Calculated properties

titanium tantalum boride Ti₃Ta₂B₆ in Cmmm, #65; DFT-r2SCAN; interband ε2 (3 eV): 15; interband ε2 (5 eV): 9.8
C22H28Ag2N4O10S2 in P-1; r2SCAN+rVV10; hole mass (at 8° from [10−1]): 12 m_e
YMg₂Ga₆ intermetallic in P6/mmm, #191; DFT-r2SCAN; field gradient Vzz (Y): -1.33 ×10²¹ V/m²; field gradient's asymmetry (Y): 0.00; field gradient Vzz (Mg): -0.15 ×10²¹ V/m²; field gradient's asymmetry (Mg): 0.00; quadrupole coupling size (Mg): 0.736 MHz; highest NQR line (Mg): 0.221 MHz
Mg₄Au₅Al intermetallic in P4/mmm, #123; DFT-r2SCAN; formation energy: -0.55 eV/atom